Computed values

When Ba2IrCuAl4 in Amm2 is calculated with MS-PBEl, the density of states within about 0.2 eV of the Fermi level is 0.525 states/eV per atom.

We ran GGA-PBEsol on PdPt4 in C2/m, monoclinic (uniaxially strained by +1% along [010]) and found that its density of states within about 0.2 eV of the Fermi level is 1.830 states/eV per atom, its energy relative to the unstrained cell is 0.824 meV/atom and its uniaxial stress, positive in tension is 1.662 GPa.

When TiVAs in P-62m, hexagonal (same cell size and shape as TiCrAs) is calculated with MS-B86bl, the density of states within about 0.2 eV of the Fermi level is 0.435 states/eV per atom, the spin polarisation near the Fermi level is -37.81 % and the largest spin moment on one atom is 1.271 μB.

When HfPd8 in I4/mmm, tetragonal is calculated with r²SCAN, the density of states within about 0.2 eV of the Fermi level is 0.867 states/eV per atom, the shear modulus (Hill average) is 60.58 GPa, the Young's modulus (Hill average) is 163.9 GPa, the elastic constant C11 is 290.6 GPa, the elastic constant C12 is 104.5 GPa and the elastic constant C13 is 162.1 GPa.

When Nb2NiSb in P21/m, monoclinic is calculated with DFT-LDA, the density of states within about 0.2 eV of the Fermi level is 0.794 states/eV per atom.

We ran PBEsol+U+SOC on MgLuCu2 in Fm-3m, cubic and found that its density of states within about 0.2 eV of the Fermi level is 0.664 states/eV per atom.

When LaPdAl in C2/m, monoclinic is calculated with HSE, the density of states within about 0.2 eV of the Fermi level is 0.397 states/eV per atom.

When uranium borocarbide in Cmcm, orthorhombic (+2.4% equibiaxial strain in (001)) is calculated with HSE, the density of states within about 0.2 eV of the Fermi level is 0.568 states/eV per atom, the energy relative to the unstrained cell is 21.40 meV/atom and the mean in-plane stress, positive in tension is 12.26 GPa.

We ran r²SCAN+D3(BJ)-ATM on Sc4P3S in Cmmm, orthorhombic (+0.8% equibiaxial strain in (100)) and found that its density of states within about 0.2 eV of the Fermi level is 0.212 states/eV per atom, its energy relative to the unstrained cell is 1.642 meV/atom and its mean in-plane stress, positive in tension is 1.773 GPa.

We ran DFT-LDA on WAu8 in I4/mmm, tetragonal and found that its density of states within about 0.2 eV of the Fermi level is 0.553 states/eV per atom.

When Y3Ir2AgIn3 in P-62m, hexagonal (at 8 GPa) is calculated with GGA-PBEsol, the density of states within about 0.2 eV of the Fermi level is 0.620 states/eV per atom.

When BaHgSb2 in P4/nmm, tetragonal is calculated with HSE (remark: doubtful), the density of states within about 0.2 eV of the Fermi level is 0.149 states/eV per atom.

When FeAuSb4 in P2/m, monoclinic (under biaxial strain of +3% in the (001) plane, other dimensions fixed) is calculated with GGA-PBEsol, the density of states within about 0.2 eV of the Fermi level is 0.603 states/eV per atom, the energy relative to the unstrained cell is 25.39 meV/atom and the mean in-plane stress, positive in tension is 5.591 GPa.

When Sn2TiTe2Se4 in C2/m, monoclinic (-1% equibiaxial strain in (001)) is calculated with rev-vdW-DF2, the density of states within about 0.2 eV of the Fermi level is 0.635 states/eV per atom, the energy relative to the unstrained cell is 0.941 meV/atom and the mean in-plane stress, positive in tension is -0.570 GPa.

When Ag2Au3In in C2, monoclinic is calculated with r²SCAN, the density of states within about 0.2 eV of the Fermi level is 0.310 states/eV per atom.

When Au5In2Bi2 in P-3m1, trigonal is calculated with GGA-PBEsol, the density of states within about 0.2 eV of the Fermi level is 0.425 states/eV per atom.

When LaIr2AsSi in I4mm, tetragonal is calculated with GGA-PBEsol, the density of states within about 0.2 eV of the Fermi level is 0.369 states/eV per atom, the shear modulus (Hill average) is 94.27 GPa, the Young's modulus (Hill average) is 236.3 GPa, the elastic constant C11 is 296.5 GPa, the elastic constant C12 is 117.4 GPa and the elastic constant C13 is 98.23 GPa.

When Sr3Ga2As4 in C2/m, monoclinic (+1% axial strain along [010] at fixed cross-section) is calculated with AM05, the density of states within about 0.2 eV of the Fermi level is 0.082 states/eV per atom.

We ran HSEsol on Cr6InP in Pm-3, cubic and found that its density of states within about 0.2 eV of the Fermi level is 0.395 states/eV per atom, its shear modulus (Hill average) is 104.8 GPa, its Young's modulus (Hill average) is 268.2 GPa, its elastic constant C11 is 337.6 GPa, its elastic constant C12 is 136.1 GPa and its elastic constant C44 is 107.5 GPa.

We ran GGA-PBEsol on LaAgSbF in P4/nmm, tetragonal and found that its density of states within about 0.2 eV of the Fermi level is 0.037 states/eV per atom.

We ran OFR2 on ScSbS2 in C2/c, monoclinic and found that its density of states within about 0.2 eV of the Fermi level is 0.154 states/eV per atom.

When Ni3Co2 in C2/c is calculated with HSEsol, the density of states within about 0.2 eV of the Fermi level is 0.283 states/eV per atom, the spin polarisation near the Fermi level is -28.18 % and the largest spin moment on one atom is 2.146 μB.

When hcp In in P63/mmc is calculated with DFT-LDA, the density of states within about 0.2 eV of the Fermi level is 0.464 states/eV per atom and the mean Fermi velocity is 13.65 10⁵ m/s.

When L10 TiIr (uniaxially strained by +0.8% along [110]) is calculated with HSEsol, the density of states within about 0.2 eV of the Fermi level is 0.594 states/eV per atom, the mean Fermi velocity is 5.764 10⁵ m/s, the energy relative to the unstrained cell is 0.632 meV/atom and the uniaxial stress, positive in tension is 1.624 GPa.

We ran LDA (VWN) on MnPt7 in I4/mmm, tetragonal and found that its density of states within about 0.2 eV of the Fermi level is 1.167 states/eV per atom, its spin polarisation near the Fermi level is 24.70 % and its largest spin moment on one atom is 3.552 μB.

When PtVMoS6 in Cm, monoclinic (same cell size and shape as PtVMoSe6) is calculated with r²SCAN+rVV10, the density of states within about 0.2 eV of the Fermi level is 0.416 states/eV per atom.

When Hf2MnIr2NiAl2 in P-4m2, tetragonal is calculated with GGA-PBEsol, the density of states within about 0.2 eV of the Fermi level is 0.512 states/eV per atom, the shear modulus (Hill average) is 83.82 GPa, the Young's modulus (Hill average) is 221.7 GPa, the elastic constant C11 is 334.2 GPa, the elastic constant C12 is 122.6 GPa and the elastic constant C13 is 167.4 GPa.

We ran DFT-LDA on WCo4Al5 in P4/mmm, tetragonal and found that its density of states within about 0.2 eV of the Fermi level is 0.584 states/eV per atom and its largest spin moment on one atom is 0.000 μB.

When ordered W0.8Mo0.2N in P-6m2, hexagonal (-0.5% equibiaxial strain in (11-20)) is calculated with GGA-PBEsol, the density of states within about 0.2 eV of the Fermi level is 0.516 states/eV per atom, the energy relative to the unstrained cell is 1.369 meV/atom and the mean in-plane stress, positive in tension is -4.091 GPa.

When CaCuBi in P63mc, hexagonal is calculated with SOGGA, the density of states within about 0.2 eV of the Fermi level is 0.077 states/eV per atom, the shear modulus (Hill average) is 37.20 GPa, the Young's modulus (Hill average) is 91.47 GPa, the energy relative to the P63/mmc structure is -13.68 meV/atom, the Poisson's ratio (Hill average) is 0.229 and the longitudinal speed of sound in a polycrystal is 3.727 km/s.

We ran MS-B86bl on SrMg2InGe in I4mm (at 3 GPa) and found that its density of states within about 0.2 eV of the Fermi level is 0.256 states/eV per atom.

We ran r²SCAN on ordered Mg0.5Zn0.5Ag in P4/mmm, tetragonal (same cell size and shape as MgAg2Sn) and found that its density of states within about 0.2 eV of the Fermi level is 0.299 states/eV per atom.